Calculated properties

dissociation of adsorbed Cu(P(CH$_3$)$_3$) into adsorbed Cu and adsorbed P(CH$_3$)$_3$ on Al-terminated θ-CuAl$_2$(001) by harmonic transition-state theory on optB88-vdW//rev-vdW-DF2 (remark: the same calculation in rev-vdW-DF2 missed its lab check on barriers; the surface itself rearranges) -> 300 °C reverse rate constant per site at unit coverages, log10(k/s⁻¹) 10.1
the reaction AlHI* → AlI* + H* on Al/Ir-terminated IrAl(110) by harmonic transition-state theory on r²SCAN+rVV10//rev-vdW-DF2 (remark: the same calculation in rev-vdW-DF2 missed its lab check on barriers) -> 300 °C reverse rate constant per site at unit coverages, log10(k/s⁻¹) 11.0
splitting of SiBr$_3$N(CH$_3$)$_2$* into N(CH$_3$)$_2$* and SiBr$_3$* on the TaSi$_2$(10$\bar{1}$2) surface with silicon as the outermost layer by harmonic transition-state theory on RPBE//rev-vdW-DF2 -> 300 °C reverse rate constant per site at unit coverages, log10(k/s⁻¹) -3.8, common logarithm of the reaction probability per molecule striking the surface from the gas at 300 °C -20.7
reaction of adsorbed Ta(NH)I$_3$ with adsorbed H to form adsorbed Ta(NH)I$_2$ and HI on the N-terminated (10$\bar{1}$1) surface of ε-TaN by harmonic transition-state theory on r²SCAN+rVV10//rev-vdW-DF2 (remark: the same calculation in rev-vdW-DF2 missed its lab check on barriers; probably too high; only an estimate, as no saddle converged; a reactant or product has no intact minimum) -> 300 °C reverse rate constant per site at unit coverages, log10(k/s⁻¹) -5.6
splitting of an adsorbed C$_2$H$_6$ molecule into 2 CH$_3$ adspecies on N/Ti-terminated TiN(100) by harmonic transition-state theory on RPBE//rev-vdW-DF2 -> 300 °C reverse rate constant per site at unit coverages, log10(k/s⁻¹) -9.6, common logarithm of the reaction probability per molecule striking the surface from the gas at 300 °C -31.3
surface decomposition of SiClOH* to SiOH* + Cl* on the Si termination of tetragonal-phase WSi$_2$(112) by harmonic transition-state theory on RPBE//rev-vdW-DF2 (remark: a lower minimum than the products' lies just after the saddle) -> 300 °C reverse rate constant per site at unit coverages, log10(k/s⁻¹) 7.1
scission of surface-bound Al(CH$_2$CHCH$_2$)(C$_2$H$_5$)$_2$ into surface-bound Al(CH$_2$CHCH$_2$)(C$_2$H$_5$) and C$_2$H$_5$ on the Al/Rh termination of RhAl(110) by harmonic transition-state theory on optB88-vdW//rev-vdW-DF2 (remark: the same calculation in rev-vdW-DF2 missed its lab check on barriers; a bond is so stretched that an adsorbate may be little more than its pieces) -> 300 °C reverse rate constant per site at unit coverages, log10(k/s⁻¹) 10.0
the reaction HCl* + O* → OH* + Cl* on Co/Si-terminated CoSi2(110) by harmonic transition-state theory on rev-vdW-DF2 (remark: this method missed its lab check on barriers) -> 300 °C reverse rate constant per site at unit coverages, log10(k/s⁻¹) 10.0
reaction Mo((CH3)3CN)2(N(CH3)2)2(NH)* + H* → Mo((CH3)3CN)2(N(CH3)2)(NH)* + HN(CH3)2* on Mo/N-terminated β-Mo2N(001) by harmonic transition-state theory on r²SCAN+rVV10//rev-vdW-DF2 (remark: the same calculation in rev-vdW-DF2 missed its lab check on barriers; the program warned about an electronic state) -> 300 °C reverse rate constant per site at unit coverages, log10(k/s⁻¹) -15.8
decomposition of adsorbed cyclic CH(SiI$_3$)CHCHCHCH to adsorbed cyclopentadienyl and adsorbed SiI$_3$ on the silicon-terminated (011) surface of PtSi (axes ordered b < a < c) by harmonic transition-state theory on optB88-vdW//rev-vdW-DF2 (remark: the same calculation in rev-vdW-DF2 missed its lab check on barriers; a pose with a barely broken bond is lower) -> 300 °C reverse rate constant per site at unit coverages, log10(k/s⁻¹) 1.6
surface reaction Ta(CH$_3$)$_2$_ads + H_ads → Ta(CH$_3$)_ads + CH$_4$_ads on Al-terminated Al$_3$Ta(110) by harmonic transition-state theory on optB88-vdW//rev-vdW-DF2 (remark: the same calculation in rev-vdW-DF2 missed its lab check on barriers) -> 300 °C reverse rate constant per site at unit coverages, log10(k/s⁻¹) 3.6
BH$_2$N(C(CH$_3$)(NCH(CH$_3$)$_2$))(CH(CH$_3$)$_2$)* → iPr-amd* + BH$_2$* on Cu(111), iPr-amd: N,N'-diisopropylacetamidinate by harmonic transition-state theory on RPBE//rev-vdW-DF2 -> 300 °C reverse rate constant per site at unit coverages, log10(k/s⁻¹) 9.0, common logarithm of the reaction probability per molecule striking the surface from the gas at 300 °C -26.9
Ni(NO)_ads → Ni_ads + NO_ads on nickel (111) by harmonic transition-state theory on r²SCAN+rVV10//rev-vdW-DF2 (remark: the same calculation in rev-vdW-DF2 missed its lab check on barriers) -> 300 °C reverse rate constant per site at unit coverages, log10(k/s⁻¹) 11.9
the reaction CH3Cl* → CH3* + Cl* on Si-terminated NbSi2(10-12) by harmonic transition-state theory on RPBE//rev-vdW-DF2 -> 300 °C reverse rate constant per site at unit coverages, log10(k/s⁻¹) -6.8, common logarithm of the reaction probability per molecule striking the surface from the gas at 300 °C -9.1
the reaction N(CH3)2* → CH3NCH2* + H* on Sc/Si-terminated ScSi(010) (axes c < a < b) by harmonic transition-state theory on r²SCAN+rVV10//rev-vdW-DF2 (remark: the same calculation in rev-vdW-DF2 missed its lab check on barriers; the program warned about an electronic state) -> 300 °C reverse rate constant per site at unit coverages, log10(k/s⁻¹) 5.8
Zn(C$_2$H$_5$)$_2$* + MoOF$_4$* → Zn(C$_2$H$_5$)$_2$F* + MoOF$_3$* on Mo(110) by harmonic transition-state theory on rev-vdW-DF2 (remark: this method missed its lab check on barriers; a bond is so stretched that an adsorbate may be little more than its pieces; the barrier may be too low, as DFT didn't follow the whole path) -> 300 °C reverse rate constant per site at unit coverages, log10(k/s⁻¹) 6.6
reaction H2* → 2 H* on Ru(0001) precovered with 1.9 dmbd per nm², 1.59 nm² cell, dmbd: 2,3-dimethylbutadiene by harmonic transition-state theory on optB88-vdW//rev-vdW-DF2 (remark: the same calculation in rev-vdW-DF2 missed its lab check on clean surfaces' barriers) -> 300 °C reverse rate constant per site at unit coverages, log10(k/s⁻¹) 7.9, log10(reaction probability per collision from the gas) at 300 °C, site blocking by the layer ignored 0.0
cleavage of the bond to I in SiI$_3$N(C(CH$_3$)(NCH(CH$_3$)$_2$))(CH(CH$_3$)$_2$)* yielding SiI$_2$N(C(CH$_3$)(NCH(CH$_3$)$_2$))(CH(CH$_3$)$_2$)* and one I adatom on the Ni-terminated δ-Ni$_2$Si(100) slab (bulk axes b < a < c) by harmonic transition-state theory on optB88-vdW//rev-vdW-DF2 (remark: the same calculation in rev-vdW-DF2 missed its lab check on barriers; further bonds break past the saddle) -> 300 °C reverse rate constant per site at unit coverages, log10(k/s⁻¹) -6.1, common logarithm of the reaction probability per molecule striking the surface from the gas at 300 °C 0.0
the reaction cyclo[CCCHCHCH]* → CHCHCCCH* on Co/Si-terminated CoSi(100) precovered with 16.2 Si per nm², 1.17 nm² cell by harmonic transition-state theory on optB88-vdW//rev-vdW-DF2 (remark: the same calculation in rev-vdW-DF2 missed its lab check on clean surfaces' barriers; the surface itself rearranges; the layer rearranges into a lower form than its reference; an adsorbed state may be short-lived; the barrier may be far too high, as the path may not begin at the reactant's lowest pose; the layer is metastable) -> log10(k$_{rev}$/s⁻¹) at 300 °C -3.0
reaction of adsorbed NH$_2$ with adsorbed O to give adsorbed NH and adsorbed OH on Al-terminated γ-TiAl(110) by harmonic transition-state theory on optB88-vdW//rev-vdW-DF2 (remark: the same calculation in rev-vdW-DF2 missed its lab check on barriers; the saddle has no imaginary mode on a rigid slab) -> 300 °C reverse rate constant per site at unit coverages, log10(k/s⁻¹) 10.5
surface decomposition of SiI$_3$* to SiI$_2$* + I* on the Si termination of tetragonal-phase MoSi$_2$(112) by harmonic transition-state theory on rev-vdW-DF2 (remark: this method missed its lab check on barriers; a pose with a barely broken bond is lower) -> 300 °C reverse rate constant per site at unit coverages, log10(k/s⁻¹) 6.7
the reaction BC* → B* + C* on Ru/Si-terminated CsCl-type RuSi(110) by harmonic transition-state theory on r²SCAN+rVV10//rev-vdW-DF2 (remark: the same calculation in rev-vdW-DF2 missed its lab check on barriers) -> 300 °C reverse rate constant per site at unit coverages, log10(k/s⁻¹) 7.2
elementary step Zn(C$_2$H$_5$)Cl* + * → Zn(C$_2$H$_5$)* + Cl* on W(110) by harmonic transition-state theory on RPBE//rev-vdW-DF2 (remark: no saddle, as the path falls straight to the products; a reactant or product has no intact minimum) -> 300 °C reverse rate constant per site at unit coverages, log10(k/s⁻¹) 3.1
the reaction CH2C* → CH2* + C* on Ni/Si-terminated NiSi(111) by harmonic transition-state theory on rev-vdW-DF2 (remark: this method missed its lab check on barriers; the surface itself rearranges; the saddle has no imaginary mode on a rigid slab) -> 300 °C reverse rate constant per site at unit coverages, log10(k/s⁻¹) -3.0
elementary step HCl* + O* → OH* + Cl* on Al$_3$Ti(110) with Al termination by harmonic transition-state theory on RPBE//rev-vdW-DF2 (remark: no saddle was found on the path) -> 300 °C reverse rate constant per site at unit coverages, log10(k/s⁻¹) 8.6
reaction Ru(CH3C(O)CC(CH3)O)(acac)2* → Ru(acac)2* + CH3C(O)CC(CH3)O* on Al-terminated RuAl(100), acac: acetylacetonate by harmonic transition-state theory on RPBE//rev-vdW-DF2 -> 300 °C reverse rate constant per site at unit coverages, log10(k/s⁻¹) -11.7
the reaction CH3C* → CH3* + C* on Si-terminated C54-TiSi2(111) by harmonic transition-state theory on optB88-vdW//rev-vdW-DF2 (remark: the same calculation in rev-vdW-DF2 missed its lab check on barriers; the surface itself rearranges) -> 300 °C reverse rate constant per site at unit coverages, log10(k/s⁻¹) 1.5
splitting of Ni(CO)$_4$* into Ni(CO)$_3$* and CO* on the NiSi$_2$(111) surface with silicon as the outermost layer by harmonic transition-state theory on RPBE//rev-vdW-DF2 -> 300 °C reverse rate constant per site at unit coverages, log10(k/s⁻¹) 5.6, common logarithm of the reaction probability per molecule striking the surface from the gas at 300 °C -14.8
the reaction Hf(N(CH3)2)2(NH3)* → Hf(N(CH3)2)(NH3)* + N(CH3)2* on Hf/N-terminated HfN(100) by harmonic transition-state theory on RPBE//rev-vdW-DF2 (remark: the program warned about an electronic state; a lower minimum than the products' lies just after the saddle) -> 300 °C reverse rate constant per site at unit coverages, log10(k/s⁻¹) 5.8
reaction CoCp(CO)* → Co(Cp)* + CO* on Al/Co-terminated CoAl(110) by harmonic transition-state theory on RPBE//rev-vdW-DF2 (remark: may include the slab's own magnetism) -> 300 °C reverse rate constant per site at unit coverages, log10(k/s⁻¹) 5.0
the reaction Mo(PF3)6* → Mo(PF3)5* + PF3* on Si-terminated Mo3Si(110) by harmonic transition-state theory on optB88-vdW//rev-vdW-DF2 (remark: the same calculation in rev-vdW-DF2 missed its lab check on barriers; a ligand is bound by another atom than usual) -> 300 °C reverse rate constant per site at unit coverages, log10(k/s⁻¹) -5.0
chlorine transfer from adsorbed SiClI$_2$ to the Si-terminated TiSi(210) surface (b < c < a setting) to form adsorbed SiI$_2$ by harmonic transition-state theory on rev-vdW-DF2 (remark: this method missed its lab check on barriers; a bond is so stretched that an adsorbate may be little more than its pieces; only an estimate, as no saddle converged) -> 300 °C reverse rate constant per site at unit coverages, log10(k/s⁻¹) 10.5